First-principles data

| formula | symmetry | system | functional | remark | result |
|---|---|---|---|---|---|
| monoclinic HfO2 | P21/c | C on O's site next to Si on Hf's site, on the O site with 4 Hf neighbours at a mean 2.20 Å, net spin 1 μB at charge +1 and 0 μB at charge 0 | HSE06 | it has rearranged away from the named sites; one charge is never the lowest (negative U); the host also self-traps holes; such energies were too low in their lab check | Eem for hole capture at q = 0 (vertical, if radiative) 2.34 eV; vertical absorption energy for exciting a valence band electron to the defect at charge +1 4.72 eV |
| 3C-SiC | - | Au_Si center, N↑ − N↓ equivalent to 3 μB at q = 0 and 2 μB at q = -1 | r²SCAN | the spin is unsure; such energies were too low in their lab check | vertical optical emission energy, conduction band to defect, charge 0 before capture 0.16 eV; vertical photoionization energy for electron emission from charge state -1 0.62 eV; Eem for hole capture at q = -1 (vertical, if radiative) 1.11 eV; vertical absorption energy for exciting a valence band electron to the defect at charge 0 1.57 eV |
| periclase (MgO) | - | C_O center, N↑ − N↓ equivalent to 0 μB at q = +6 and 1 μB at q = +5 | DD-r2SCAN | it has rearranged away from the named sites; one charge is never the lowest (negative U); an unsure charge correction; such values missed their lab check | vertical optical emission energy, conduction band to defect, charge +6 before capture 5.27 eV; vertical absorption energy for exciting a valence band electron to the defect at charge +6 3.35 eV |
| diamond cubic Si | - | Ge_Si–Pt_Si pair, N↑ − N↓ equivalent to 1 μB at q = +1 and 0 μB at q = 0 | HISS | the spin is unsure; the pair isn't bound at some charges; such values missed their lab check | vertical optical emission energy, conduction band to defect, charge +1 before capture 0.73 eV; vertical photoionization energy for electron emission from charge state 0 1.10 eV; Eem for hole capture at q = 0 (vertical, if radiative) 0.32 eV; vertical absorption energy for exciting a valence band electron to the defect at charge +1 0.69 eV |
| argutite (GeO2) | - | vanadium atom occupying a Ge lattice site, N↑ − N↓ equivalent to 1 μB at q = 0 and 2 μB at q = -1 | DD-r2SCAN | such values missed their lab check | vertical optical emission energy, conduction band to defect, charge 0 before capture 1.09 eV; vertical photoionization energy for electron emission from charge state -1 2.98 eV; Eem for hole capture at q = -1 (vertical, if radiative) 2.02 eV; vertical absorption energy for exciting a valence band electron to the defect at charge 0 3.91 eV |
| HfZrO4 | Pc | Ta on Hf's site next to interstitial H, net spin 1 μB at charge +1 and 0 μB at charge 0, in a metastable form at charge +1 | HSE06 | one charge is never the lowest (negative U); a lower electronic state was found; the host also self-traps holes; such energies were too low in their lab check | Eem for hole capture at q = 0 (vertical, if radiative) 0.61 eV |
| β-Si3N4 | No. 176 | Tc_Si center, N↑ − N↓ equivalent to 3 μB at q = -4 and 2 μB at q = -5 | DD-r2SCAN | one charge is never the lowest (negative U); an unsure charge correction; such values missed their lab check | vertical optical emission energy, conduction band to defect, charge -4 before capture 1.04 eV; vertical photoionization energy for electron emission from charge state -5 2.29 eV; Eem for hole capture at q = -5 (vertical, if radiative) 4.66 eV; vertical absorption energy for exciting a valence band electron to the defect at charge -4 5.92 eV |
| wurtzite AlN | - | Sr_Al center, total spin moment of 3 μB in the +2 charge state and 2 μB in the +1 charge state, with a metastable structure in the +1 charge state | DD-r2SCAN | the spin is unsure; such values missed their lab check | vertical optical emission energy, conduction band to defect, charge +2 before capture 5.03 eV; vertical absorption energy for exciting a valence band electron to the defect at charge +2 1.62 eV |
| C | No. 227 | S_C center, N↑ − N↓ equivalent to 1 μB at q = +1 and 0 μB at q = 0 | DD-r2SCAN | such values missed their lab check | vertical optical emission energy, conduction band to defect, charge +1 before capture 1.07 eV; vertical photoionization energy for electron emission from charge state 0 2.16 eV; Eem for hole capture at q = 0 (vertical, if radiative) 3.42 eV; vertical absorption energy for exciting a valence band electron to the defect at charge +1 4.52 eV |
| m-ZrO2 | - | Pt_Zr center, N↑ − N↓ equivalent to 0 μB at q = 0 and 1 μB at q = -1 | HSE06 | one charge is never the lowest (negative U); such energies were too low in their lab check | vertical optical emission energy, conduction band to defect, charge 0 before capture 0.56 eV; vertical photoionization energy for electron emission from charge state -1 3.46 eV |
| rutile (TiO2) | - | Au_Ti center, net moment 1 μB in the 0 state and 0 μB in the -1 state, metastable atomic configuration in the 0 and -1 states | HSE06 | one charge is never the lowest (negative U); depends on the cell's size; the host also self-traps holes; a lower state was found; such energies were too low in their lab check | Eem for hole capture at q = -1 (vertical, if radiative) 0.76 eV; vertical absorption energy for exciting a valence band electron to the defect at charge 0 2.52 eV |
| 2H-WS2 | - | C_S center, N↑ − N↓ equivalent to 0 μB at q = 0 and 1 μB at q = -1 | HISS | such values missed their lab check | vertical optical emission energy, conduction band to defect, charge 0 before capture 1.07 eV; vertical photoionization energy for electron emission from charge state -1 1.32 eV; Eem for hole capture at q = -1 (vertical, if radiative) 0.33 eV; vertical absorption energy for exciting a valence band electron to the defect at charge 0 0.58 eV |
| h-BN | No. 194 | C_B center, N↑ − N↓ equivalent to 0 μB at q = +1 and 1 μB at q = 0 | DD-r2SCAN | such values missed their lab check | vertical optical emission energy, conduction band to defect, charge +1 before capture 2.07 eV; vertical photoionization energy for electron emission from charge state 0 3.35 eV; Eem for hole capture at q = 0 (vertical, if radiative) 3.39 eV; vertical absorption energy for exciting a valence band electron to the defect at charge +1 4.67 eV |
| C-type Y2O3 | - | Bi_Y center, on Y bonded to 6 O at 2.28 Å on average, magnetization 0 μB per cell at charge 0 and 1 μB per cell at charge -1 | HSE06 | one charge is never the lowest (negative U); the host also self-traps holes; such energies were too low in their lab check | Eem for hole capture at q = -1 (vertical, if radiative) 3.43 eV |
| InGaZnO4 | No. 10 | Ga_Zn–Zn_Ga pair, ordered-cation model, N↑ − N↓ equivalent to 1 μB at q = +1 and 0 μB at q = 0, q = +1 not in its lowest-energy configuration but a metastable one | HISS | such values missed their lab check | vertical optical emission energy, conduction band to defect, charge +1 before capture 1.99 eV; vertical absorption energy for exciting a valence band electron to the defect at charge +1 2.05 eV |
| alpha-quartz SiO2 | P3221 | S on O's site next to Sn on Si's site, net spin 1 μB at charge +1 and 0 μB at charge 0 | r²SCAN | such energies were too low in their lab check | vertical optical emission energy, conduction band to defect, charge +1 before capture 4.86 eV; vertical absorption energy for exciting a valence band electron to the defect at charge +1 1.74 eV |